DFT results

rev-vdW-DF2 run on α-cristobalite SiO2(101) with 4.9 single silanols per nm², band of the O-H stretch of OH bonded to Mo (one mode per cell) at the reacting site after the step O-MoCl3(OH)* + H2O → O-MoCl2(OH)2* + HCl (earlier: MoCl5 binds at O-H and loses Cl as HCl, then H2O replaces the grafted group's Cl with OH, releasing HCl), 1.6 nm² cell (remark: the product may have lower forms) finished: mean length of the stretching bonds = 0.980 Å
HSE06 on r2SCAN+rVV10 geometries run on antipolar orthorhombic (Pbca) ZrO2 with Sn on 6.25% of the cation sites, clamped to the polar phase's (001) plane at 0% biaxial strain, in its own lowest orientation, one quasi-random Zr30Sn2O64 cell (remark: not checked against measurements) finished: theoretical band gap (counting any defect levels) = 5.3 eV
transition-state theory on RPBE with r2SCAN+rVV10's prefactor run on single Au adatom at a step running parallel to the close-packed rows of Au(100) (remark: the same calculation in r2SCAN+rVV10 missed its lab check on barriers; the prefactor is assumed, and may be tenfold off) finished: rate per path of descending the step by exchange (25 °C) = 18000 s⁻¹, rate per path of descending the step by exchange (100 °C) = 770000 s⁻¹, rate per path of descending the step by exchange (250 °C) = 5.4e+07 s⁻¹, rate per path of descending the step by exchange (400 °C) = 5.8e+08 s⁻¹
rev-vdW-DF2//r2SCAN+rVV10 run on fivefold site of GaF3(01-12), reaction GaH* + F* + SiH4(g) → GaH2* + SiH3F(g) at a top Ga atom (originally bonded to 5 F), simulation cell with a 2.01 nm² cross-section parallel to the surface (remark: not checked against measurements; a state may be metastable) finished: reaction energy of the ligand's uptake = 0.09 eV
LAK on r2SCAN geometries run on amorphous InGaZnO4 of low density (4.75 g/cm³), Zn atom (neighbours O at 1.90, 2.03 and 2.20 Å; H at 1.68 Å; nearest metal Zn at 2.68 Å; 1.68 Å from the defect) at an O vacancy holding one H (charge 0; as H on metal; the missing O was bonded to 2 In and 1 Zn; nearest metals In at 2.1 Å, Zn at 2.2 Å, In at 2.4 Å, Ga at 3.1 Å and Ga at 3.8 Å) (remark: not checked against measurements; a learned potential made the glass; it may ionize in a larger cell; the isotropic part lacks core polarization; this form is never the stable one in HSE06) finished: isotropic ⁶⁷Zn hyperfine coupling = 26.0 MHz, principal ⁶⁷Zn hyperfine value (smallest in size) = 24.0 MHz, principal ⁶⁷Zn hyperfine value (middle in size) = 25.2 MHz, principal ⁶⁷Zn hyperfine value (largest in size) = 28.8 MHz
DFT-HSE06 run on GaN, pair made of a Be dopant on a Ga site and a P dopant on a N site (Be_Ga–P_N), most stable geometry for each charge state (remark: not checked against measurements) finished: lowest principal value of the elastic dipole (positive if it expands the crystal) (charge 0) = 5.9 eV, middle principal value of the elastic dipole (positive if it expands the crystal) (charge 0) = 7.5 eV, highest principal value of the elastic dipole (positive if it expands the crystal) (charge 0) = 8.9 eV
r2SCAN ΔSCF on HSE06 geometries run on amorphous HfO2 film on amorphous SiO2, O atom (bonded to 3 Hf at 2.04 to 2.11 Å; 3.1 Å from the defect's centre; 2.1 Å into the amorphous HfO2 from the interface) at interstitial H (charge -1; 5.2 Å into the amorphous HfO2 from the interface) in a stack (remark: atoms' shifts narrowly missed their lab check; one small model of the interface; includes a wider rearrangement of the stack) finished: core-level O 1s binding-energy shift (relative to the same atom without the defect) = -0.47 eV
HSE06-D3(BJ)//r2SCAN+rVV10 run on β-phase ZrF4(-111), ligand transfer F* + Al(C2H5)3 → C2H5* + AlF(C2H5)2, which hands C2H5 to a top Zr atom (originally bonded to 6 F), simulation cell with a 1.80 nm² cross-section parallel to the surface (remark: r2SCAN+rVV10 missed its lab check on barriers; a higher saddle may lie on the way; a lower path may exist; a more strongly bound state lies off this path) finished: overall barrier (largest rise from any state to a later one, desorption included) = 1.15 eV
DFT-r2SCAN run on hexagonal Pd2Si in P-62m, No. 189, Ta diffusing by the vacancy mechanism, replacing palladium, with a palladium-site vacancy as its partner (remark: this method missed its lab check) finished: activation energy of diffusion at a fixed vacancy concentration = 1.55 eV
r2SCAN+rVV10 run on shorted metal-ferroelectric-metal structure of Pca2_1 Hf0.5Zr0.5O2(001) with N-terminated ZrN(111) as top and bottom electrodes, 8-cation-plane film, ordered alloy, ZrN (rock salt) strained in-plane to the film, abrupt interfaces, single domain, P referenced to cubic fluorite, plane 1 at the interface P points away from (remark: not checked against measurements; the electrode is strained by up to 6.7%; an electrode reconstructed) finished: density of states at the Fermi level in cation plane 7 = 0.00081 per eV per cation, density of states at the Fermi level in cation plane 8 = 0.013 per eV per cation
DFT-HSE06 run on wurtzite-structure GaN with 16.7% of its cation sites occupied by Fe, σ = 0, single SQS configuration, Ga40Fe8N48 (remark: not checked against measurements; an electronic state is unsure) finished: static permittivity perpendicular to c (at fixed strain) = 9.95, static permittivity along c (at fixed strain) = 11.13
rev-vdW-DF2 run on clean Ru(0001) surface, band of the Ti-Cl stretch of Cl bonded to Ti (mixed with the symmetric Ru-Ti stretch of Ti bonded to Cl and three Ru; one mode per cell) at the reacting site after the step TiCl2* → TiCl* + Cl* (earlier: TiCl4 dissociates at its bond to Cl, then the fragment gives Cl to the face), cell covering 1.0 square nanometres (remark: the product may have lower forms) finished: mean length of the stretching bonds = 2.244 Å